Computed values

Calculations on the (10-1) surface plane of barium manganese chromium sulfide (Ba17MnCr12S36) (space group P1, no. 1) with r²SCAN (remark: may be polar) yield a surface energy per unit area of 0.7 J/m2. With r²SCAN, we obtain for the (011) surface plane of strontium niobium oxide (Sr6Nb2O11) (space group P1, no. 1) a surface energy per unit area of 1.0 J/m2. With r²SCAN+rVV10, we obtain for the (010) surface plane of thorium scandium arsenide (ThSc3As4) (space group Cmmm, no. 65) a surface energy per unit area of 0.9 J/m2. With r²SCAN+rVV10, we obtain for the (2-1-12) surface of MnZrI6 (space group P-31c) a surface energy per unit area of 0.2 J/m2. With r²SCAN, we obtain for the (113) surface of Ca2Zn5Si (space group Amm2) a surface energy per unit area of 1.0 J/m2. Calculations on the (211) surface plane of titanium ruthenium germanide (TiRuGe) (space group Ima2, no. 46) with r²SCAN yield a surface energy per unit area of 2.1 J/m2. Calculations on the (110) surface plane of Sr3Rh4Sn4 intermetallic (space group I-43m, no. 217) with r²SCAN yield a surface energy per unit area of 1.0 J/m2. With PBEsol, we obtain for the (11-22) surface plane of nickeline (nickel arsenide) (space group P63/mmc, no. 194) (spin polarization neglected) a surface energy per unit area of 1.0 J/m2. With r²SCAN+rVV10, we obtain for the (100) surface plane of AuGeTe (space group P213, no. 198) a surface energy per unit area of 0.5 J/m2. Calculations on the (311) surface plane of cubic MnV2O4 with r²SCAN (remark: may be polar) yield a surface energy per unit area of 1.5 J/m2. Calculations on the (10-2) surface plane of barium neodymium oxide (Ba3Nd4O9) (space group Cc, no. 9) with r²SCAN yield a surface energy per unit area of 0.9 J/m2. With r²SCAN, we obtain for the (301) surface plane of quadruple perovskite SrCu3Sn4O12 (remark: may be polar) a surface energy per unit area of 1.5 J/m2. Calculations on the (210) surface of MgZn31O16Se16 (space group C2) with r²SCAN yield a surface energy per unit area of 0.6 J/m2. Calculations on the (102) surface plane of HfCuGeAs (space group P4/nmm, no. 129) with r²SCAN yield a surface energy per unit area of 1.2 J/m2. With r²SCAN, we obtain for the (110) surface plane of Sc5Rh2Ga4 intermetallic (space group Pbam, no. 55) a surface energy per unit area of 1.5 J/m2. Calculations on the (10-11) surface of AgAlS2 (space group P3m1) with r²SCAN (remark: may be polar) yield a surface energy per unit area of 0.5 J/m2. Calculations on the (01-15) surface plane of dysprosium selenide (Dy4Se3) (space group R-3m, no. 166) with r²SCAN+rVV10 yield a surface energy per unit area of 0.9 J/m2. Calculations on the (01-12) surface plane of ordered EuIn1.5Al0.5 (space group P3m1, no. 156) with r²SCAN yield a surface energy per unit area of 0.8 J/m2. Calculations on the (20-1) surface of Ag4In3Ga(SeO4)8 (space group C2/m) with r²SCAN (remark: may be polar) yield a surface energy per unit area of 0.9 J/m2. Calculations on the (10-11) surface plane of platinum boride (Pt2B) (space group P63/mmc, no. 194) with r²SCAN yield a surface energy per unit area of 1.3 J/m2. Calculations on the (101) surface of MgHgCd2Te4 (space group I-42m) with r²SCAN yield a surface energy per unit area of 0.4 J/m2. With r²SCAN, we obtain for the (010) surface plane of orthorhombic Cu8GeS6 a surface energy per unit area of 0.3 J/m2. Calculations on the (31-1) surface plane of thallium magnesium chloride (Tl2Mg3Cl8) (space group C2/m, no. 12) with r²SCAN+rVV10 yield a surface energy per unit area of 0.2 J/m2. With r²SCAN+rVV10, we obtain for the (411) surface of SiF4 (space group I-43m) a surface energy per unit area of 0.1 J/m2.